Within ωB97M-V/C-PCM//B3LYP-D4, the aqueous cleavage of the Si-H bond of Si(OSiH3)(SiH3)(OH)-H (a cluster model of silicon with oxygen) by HF (3 further explicit waters, etchant at 1 mol/L, associative path) (remark: this method missed its lab check) is found to have an activation free energy at 25 °C (largest rise from the reactants or any earlier minimum) of 76.4 kJ mol⁻¹ and a log10(k_Eyring/s⁻¹) per bond at 25 °C with 1 mol/L etchant of -0.6.